r²SCAN+rVV10 predicts that a Se vacancy with added 2 F near the interface of amorphous Al2O3 on monolayer WSe2 (1.6 Å into the monolayer WSe2 from interface 1) (remark: one site in one model; includes a wider rearrangement of the stack; not checked against measurements) has a total detachment energy of 2 F to free atoms at unchanged charge state 0 of 9.84 eV, a total detachment energy of 2 F to free atoms at unchanged charge state -1 of 9.97 eV, a binding energy (positive if bound) relative to 2 free F atoms (Fermi level at the VBM of monolayer WSe2) of 9.84 eV and a binding energy (positive if bound) relative to 2 free F atoms (Fermi level at mid-gap of monolayer WSe2) of 9.84 eV.